## monoclinic zirconia (space group P2_1/c), lanthanum–gallium defect pair (La_Zr–Ga_Zr), most stable geometry for each charge state
HSE06 results
remark: not checked against measurements
hydrostatic strain-induced shift in formation energy for charge state q = -2 at ΔV/V = -1.5%, with E_F at the valence band maximum: 219 meV
hydrostatic strain-induced shift in formation energy for charge state q = -2 at ΔV/V = +1.5%, with E_F at the valence band maximum: -195 meV
formation energy at -2% (001) biaxial strain relative to the unstrained crystal, charge state -2, Fermi level at the valence band maximum: 375 meV
formation energy at +2% (001) biaxial strain relative to the unstrained crystal, charge state -2, Fermi level at the valence band maximum: -340 meV
ΔE_f (q = -2, E_F = E_VBM) at -1% strain under uniaxial stress along [100]: 132 meV
ΔE_f (q = -2, E_F = E_VBM) at +1% strain under uniaxial stress along [100]: -134 meV

## bare rutile TiO2(110), ordered monolayer of the carboxylic acid C13H26O2 (R-COOH → RCOO* + H*, R = dodecyl, H* on a surface anion)
r2SCAN+rVV10 on rev-vdW-DF2 geometries results
remark: this kind of calculation missed its lab check; sensitive to the slab's thickness; at one density or more, not every molecule is bonded to the surface; at one density or more, protons moved, so the layer isn't quite the equation's product
surface coverage that minimizes the energy per molecule (out of 2.61, 3.49 and 5.23): 2.61 molecules/nm²

## Pca2_1 HfO2 (100) slab in vacuum (6 cation layers), c-axis polarization, clean 1×2 cell, 1 substitutional Nb on Hf and 1 substitutional N on O per 51 Å² cell, dopants in the surface layer of cations
one-shot HSE06 on r2SCAN+rVV10 orbitals and geometries results
remark: not checked against measurements; the doped film is only metastable
Nb solution energy with monoclinic NbON as source and monoclinic HfO2 as sink: -0.339 eV per Nb

## wurtzite GaN (space group P63mc), Au on Ga's site, charge 0, spin 1, about Cs symmetry, nucleus: Ga with 4 N at 1.93 to 1.95 Å, 3.32 Å from the atom with the most spin, mean of 2 alike
HSE06 results
remark: the ground state is unsure
N↑ − N↓ in the atom's Voronoi cell: -0.001 electrons
local s-channel spin population (PAW-sphere projection): -0.003 electrons
p-orbital spin population in the atom's PAW sphere: -0.005 electrons
d contribution to the site's PAW-sphere spin magnetisation: 0.006 electrons

## hydroxylated wurtzite ZnO(0001) with 5.6 bridging OH/nm², reaction O-H* + Zn(iPr)2 → O-Zn(iPr)* + C3H8 (first ligand exchange), 1.08 nm² surface cell
transition-state theory on r2SCAN+rVV10 results
remark: this method missed its lab check on barriers; a barrierless path may exist; a lower path may exist; the polar slab has an unscreened field
lg(k/s⁻¹), adsorbed state → TS, at 100 °C: 7.6
lg(k/s⁻¹), adsorbed state → TS, at 200 °C: 8.7
lg(k/s⁻¹), adsorbed state → TS, at 300 °C: 9.5
lg(k/s⁻¹), adsorbed state → TS, at 400 °C: 10.0

## Ti at the Ir(111)/TaN(0001) coincidence interface with N-terminated WC-type TaN, 1 solute per 1.02 nm², 16:13 surface unit cell match, twist angle 13.9°, TaN strain 2.7% and 2.7%
PBEsol results
remark: the same calculation in r2SCAN missed its lab check; an idealized interface, with no sites tried inside the TaN; the fracture surfaces are metastable
solute-induced change in the work of separation per solute atom in the Rice-Wang model, solute on the Ir side after fracture (negative = embrittling): 0.27 eV

## monoclinic HfO2(-111) hydroxylated to 2.3 terminal OH/nm² and 2.3 bridging OH/nm², reaction O-SiH(NMe2)2* + H2O → O-SiH(NMe2)(OH)* + HNMe2 (co-reactant's ligand exchange; following O-H* + SiH(NMe2)3 → O-SiH(NMe2)2* + HNMe2; the grafted Si is bonded to one O of the surface), 1.31 nm² supercell
transition-state theory on rev-vdW-DF2//r2SCAN+rVV10 results
remark: r2SCAN+rVV10 missed its lab check on barriers; a higher saddle may lie on the way; the barrier may be largely the molecule's release from another site
common logarithm of the reaction rate in s⁻¹ per open site under 1 Torr of reactant gas at 300 °C: 2.3
common logarithm of the reaction rate in s⁻¹ per open site under 1 Torr of reactant gas at 400 °C: 2.1
log10(k_f/s⁻¹) at 100 °C starting from the adsorbed pre-reaction complex: -1.6
log10(k_f/s⁻¹) at 200 °C starting from the adsorbed pre-reaction complex: 1.3
log10(k_f/s⁻¹) at 300 °C starting from the adsorbed pre-reaction complex: 3.1
log10(k_f/s⁻¹) at 400 °C starting from the adsorbed pre-reaction complex: 4.4

## transition state of the gas-phase protolysis Si(CH3)3(N(CH3)2) + CH3SH → Si(CH3)3(SCH3) + HN(CH3)2, on the singlet potential energy surface
ωB97X-D3(BJ) results
magnitude of ν_imag: 66 1/cm
sum of Hirshfeld charges on the atoms of the first reactant: 0.27 e

## Ba-doped monoclinic Hf0.5Zr0.5O2 (P21/c) with Ba on 3.12% of cation sites and charge-compensating vacancies on 1.56% of O sites, coherent with the (001) plane of the polar phase at -2% biaxial strain, in its own most stable orientation, one SQS supercell (Zr16Hf15BaO63)
r²SCAN results
remark: not checked against measurements
energy relative to the polar orthorhombic Pca2_1 film: -29.6 meV per formula unit

## α-quartz silica (space group P3_221), sodium–zirconium defect pair (Na_i–Zr_Si), charge 0, spin 1/2, about C1 symmetry, nucleus: O with 2 Si at 1.62 to 1.63 Å, 3.32 Å from the atom with the most spin
r2SCAN on HSE06 geometries results
remark: this charge is never the stable one
eQV_zz/h at the ¹⁷O nucleus: -5.17 MHz
N↑ − N↓ in the atom's Voronoi cell: 0.024 electrons

## fluorinated α-Al2O3(0001), with 15.3 bridging F per nm², then modified (O replaced by 2 F: 4.4 per nm²), recoil ejection of AlF from the surface, kick along the outward normal to the group AlF as a whole with ligands that it shared with its neighbours, which has 5 Al-F and 1 F-Al bonds to the surface and whose Al lies 1.17 Å below the highest atom, 1.37 nm² cell at 0 K, one trajectory after a recoil of 10.09 eV, the departing fragment being the kicked atoms with any ligands that hung on them, less any that have broken away
r2SCAN molecular dynamics results
E_kin,n of the outgoing fragment at 109.63 fs: 0.72 eV
E_kin,n of the outgoing fragment at 137.94 fs: 0.57 eV
E_kin,n of the outgoing fragment at 173.94 fs: 0.81 eV

## the intermediate in the aqueous cleavage of the Ge-Si bond of GeH2-Si on an edge of a ten-atom cage cut from silicon and capped with H, as on a (100) face, with Si elsewhere (a cluster model of SiGe) by F⁻, 3 further explicit waters, etchant at 1 mol/L, direct path with no adduct; at this point: with the bond broken and a new group on the center
ωB97M-V/SMD//B3LYP-D4 results
IAO partial charge of the central Ge: 0.70 e
partial charge on the leaving silicon from intrinsic atomic orbital analysis: -0.40 e

## tungsten mononitride (WN) (space group Pm-3m), V_W–C complex, C coordination: 5 W, vacancy E_f included, C ref.: CH4 with H2 evolved, W ref.: pure element
RPBE on rescaled r2SCAN geometries results
remark: not checked against measurements
dissolution energy neglecting zero-point vibrations: 4.39 eV
ΔE_sol (with r2SCAN ZPE correction): 3.87 eV

## a-InGaZnO (In:Ga:Zn = 2:1:2), In atom (neighbours O at 2.18, 2.18, 2.19 and 2.22 Å; H at 1.89 and 2.10 Å; nearest metal Zn at 3.00 Å; 1.89 Å from the defect) at an O vacancy holding two H (charge 0; as two H on metals; the missing O was bonded to 3 In and 1 Zn; nearest metals In at 2.0 Å, Zn at 2.1 Å, In at 2.2 Å, In at 2.3 Å and Zn at 3.6 Å)
r2SCAN ΔSCF results
remark: not checked against measurements; a learned potential made the glass
ΔE_B(In 3d) with respect to the pristine-film In average: 0.14 eV

## amorphous In-Ga oxide (In:Ga = 1:2), O atom (of a hydroxyl; neighbours Ga at 1.91 Å (which has 4 O), In at 2.29 Å (6 O), In at 2.33 Å (6 O); H at 0.991 Å; 0.99 Å from the defect) at interstitial H (charge +1; as a hydroxyl; nearest metals Ga at 2.4 Å, Ga at 2.5 Å, In at 2.5 Å, Ga at 2.6 Å and In at 2.8 Å)
r²SCAN results
remark: such values missed their lab check; a learned potential made the glass
¹⁷O quadrupole coupling constant (C_Q): -5.03 MHz
quadrupole asymmetry parameter η: 0.19

## Ga vacancy-H complex in the near-interface region of Si3N4 on polar faces of Al0.25Ga0.75N, 3.2 Å deep in Al0.25Ga0.75N, measured from interface 1, its cation face (0001) adjoining Si3N4
r²SCAN results
remark: one site in one model; not checked against measurements
passivation reaction energy E_r (products minus reactants) using H2 molecules as the reference, with the Fermi level halfway between the Al0.25Ga0.75N band edges: -2.59 eV

## dimerized Ge(100)-(2×1) slab with one Ge–SH and one Ge–H bond per dimer (all Ge–SH on the same side of the row), band of the S-H stretch of SH bonded to Ge (one mode per cell) at the reacting site before the step S-H* + HfCl4 → S-HfCl3* + HCl, cell area 1.3 nm²
r2SCAN+rVV10 results
bond length averaged over the stretching bonds: 1.345 Å
Cartesian IFC between the bonded atoms in the bond direction: 25.1 eV/Å²

## Al-terminated D023-ZrAl3(110) slab with adsorbed atomic Br, surface cell area 1.47 nm²
rev-vdW-DF2 results
Φ at 5.4 adsorbates per nm²: 5.06 eV
mean Bader partial charge summed over each adsorbate, at 5.4 adsorbates per square nanometer: -0.78 e
Φ at 6.8 adsorbates per nm²: 5.01 eV
mean Bader partial charge summed over each adsorbate, at 6.8 adsorbates per square nanometer: -0.77 e
Φ at 8.2 adsorbates per nm²: 4.98 eV
mean Bader partial charge summed over each adsorbate, at 8.2 adsorbates per square nanometer: -0.76 e

## tantalum hemicarbide (Ta2C) (space group P-3m1), osmium diffusing interstitially
r²SCAN results
remark: not checked against measurements; a lower, disordered structure isn't counted
in-plane migration barrier, (001) plane: 2.52 eV
barrier to long-range 3D migration: 3.04 eV
formation energy of the highest transition state for Os migration, referenced to bulk Os: 9.86 eV

## indium phosphide (InP), tin–oxygen defect pair (Sn_In–O_P), most stable geometry for each charge state
r²SCAN results
remark: the pair may not be bound
trace of the relaxation volume tensor for q = +2, E_F at the VBM: -7.5 Å³
relaxation volume for q = +2, E_F at the CBM: 19.9 Å³
lowest (most negative or least positive) strain derivative of the formation energy among defect orientations, (001) biaxial tension, charge state +2, Fermi level at the valence band maximum: 16 meV/%
largest (most positive) strain derivative of the formation energy among defect orientations, (001) biaxial tension, charge state +2, Fermi level at the valence band maximum: 35 meV/%
strain derivative of the defect formation energy for uniaxial stress along [110] (tensile strain positive), charge state +2, E_F at the VBM, minimum over defect orientations: -17 meV/%
formation energy change per unit tensile strain under [110] uniaxial stress, highest value over orientations, q = +2, E_F at the valence band maximum: 40 meV/%

## the reaction SiHCl3* → SiHCl2* + Cl* on Si-terminated tetragonal MoSi2(112) precovered with 5.6 I per nm², 1.24 nm² cell
rev-vdW-DF2 results
remark: this method missed its lab check on clean surfaces' barriers; the barrier may be too high, as the path starts above the reactants' lowest state; the surface itself rearranges; the layer rearranges into a higher form than its reference, and a lower one may exist; the search may have missed a lower arrangement of the layer; it binds differently on the clean surface
transition-state energy relative to that on the clean surface, both referenced to the gas phase: 1.21 eV

## alpha-As2Te3 (space group C2/m), Co on As's site, on the 4i site with 6 Te neighbours at a mean 2.88 Å
HSE06 results
nearest-neighbour distance d_NN of Co (neighbour: Te), charge 0: 2.53 Å
distance of the Co atom from the lattice site, charge 0: 0.14 Å
nearest-neighbour distance d_NN of Co (neighbour: Te), charge -1: 2.70 Å
distance of the Co atom from the lattice site, charge -1: 0.10 Å

## Ge4SeS3 (space group P-1), interstitial Si, an ordered alloy
r2SCAN+rVV10 results
nearest-neighbour distance d_NN of Si (neighbour: S), charge +4: 2.14 Å
nearest-neighbour distance d_NN of Si (neighbour: S), charge +2: 2.14 Å
nearest-neighbour distance d_NN of Si (neighbour: S), charge -2: 2.10 Å

## bilayer of GaSe-type Ga2SSe (S-Ga-Ga-Se from the bottom) on PtSe2 with its upper layer shifted 1/6 of the cell's long diagonal from AbC CbbC stacking, sites lettered bottom to top, anions in capitals, strained to a common lattice, AbC AccA at 1/3
r2SCAN+rVV10 results
remark: not checked against measurements
energy relative to AbC AccA stacking: 48.18 meV per unit cell
vertical distance between the nearest atomic planes of adjacent layers: 3.563 Å
dipole potential step (upper vacuum relative to lower vacuum): 301.9 mV

## *N2H4 → *NH2NH + *H on PF3*-precovered Mo(110), 3.6 PF3* nm⁻², surface cell area 1.12 nm²
harmonic transition-state theory on r2SCAN+rVV10//rev-vdW-DF2 results
remark: the same calculation in rev-vdW-DF2 missed its lab check on clean surfaces' barriers; the barrier may be too high, as the path starts above the reactants' lowest state; any barrier to entering the layer is left out
log10 of the probability of reaction per impinging gas molecule at 300 °C, provided the layer does not block it: 0.0

## dissociation of adsorbed Hf(NH2)F3 into adsorbed Hf(NH)F3 and H on the Hf/N-terminated HfN(100) surface
r2SCAN+rVV10//rev-vdW-DF2 results
remark: this method puts whole depositions too far uphill
reaction energy with each species adsorbed separately: -0.65 eV

## aqueous-phase Si–N bond cleavage by H2O, aided by NH3, in the SiO_xN_y model cluster Si(OSiH3)3-NHSiH3, 3 additional explicit water molecules, 1 M etchant, associative mechanism
ωB97M-V/SMD//B3LYP-D4 results
remark: this method missed its lab check
relative Gibbs energy of the pre-reactive complex (25 °C, separated reactants as zero): 32.8 kJ/mol
Gibbs free energy change at 25 °C from the separated reactants to transition state 1 (Si-O bond-forming step): 52.5 kJ/mol
Gibbs free energy of the first intermediate (adduct) relative to the separated reactants at 25 °C: 50.4 kJ/mol
G(INT2, adduct) − G(separated reactants) at 25 °C: 30.8 kJ/mol
free energy of the H-transfer transition state TS3 relative to the isolated reactants at 25 °C: 61.1 kJ/mol
relative free energy ΔG of the adduct INT3 at 25 °C with the separated reactants as reference: 26.2 kJ/mol

## cubic yttrium oxide, oxygen interstitial (O_i), charge +1, C1 symmetry, atom: the defect's O, with 1 O and 3 Y as neighbours
r²SCAN results
largest principal self-force constant with all other atoms frozen: 35.2 eV/Å²
on-site IFC (intermediate axis, other atoms fixed): 10.9 eV/Å²
minimum principal value of the onsite force-constant tensor Φ_ii (all other atoms clamped): 1.01 eV/Å²

## amorphous Zn2SiO4, reaction Si-O + CH3OH → Si-OCH3 + H-O of one molecule with one Si-O bond, at one 1.65 Å bond picked as typical, with the attacked Si bonded to 4 O, and the leaving O to 1 Si and 2 Zn at angles of 90° and 161° to the bond, before the molecule comes
r2SCAN+rVV10 results
remark: a learned potential made the glass
QTAIM charge of the attacked Si center: 3.22 e
Bader charge of the leaving oxygen: -1.48 e

## a free-standing (101) film of 6 cation layers cut from tetragonal (P42/nmc) ZrO2, indexed on a 3.6 × 3.6 × 5.2 Å cell, with 2 H2O taken up on each face, doped with 2 La for Zr and 1 O vacancy per 45 Å² cell, dopants in the outermost cation layer
one-shot HSE06 on r2SCAN+rVV10 orbitals and geometries results
remark: not checked against measurements; includes a lasting rearrangement of the host
solution energy (hexagonal La2O3 consumed, monoclinic ZrO2 formed): -0.702 eV per La

## amorphous phase of Ta2O5, one Ne atom, at one cell's bottleneck, in a ring of 5 Ta and 5 O atoms, centred 1.5 Å from the nearest atom of the undisturbed glass, closest contact Ne to O 2.29 Å
rev-vdW-DF2 on r2SCAN+rVV10 geometries results
remark: not checked against measurements; a learned potential made the glass; the top is approximate, as no saddle converged
bottleneck energy of the easiest permeation path through the glass, relative to the permeant in vacuum: 1.44 eV
diffusion barrier (highest point on the lowest-barrier path through the glass, relative to the lowest-energy site): 1.39 eV

## gas-phase reaction [Ba(OMe)2]2 → 2 Ba(OMe)2
a collision-limit estimate on ωB97M(2)//PBE0-D3(BJ) results
remark: not checked against measurements
log10(k∞,max/s⁻¹) at 200 °C: -3.6
log10(k∞,max/s⁻¹) at 300 °C: 0.4
log10(k∞,max/s⁻¹) at 400 °C: 3.2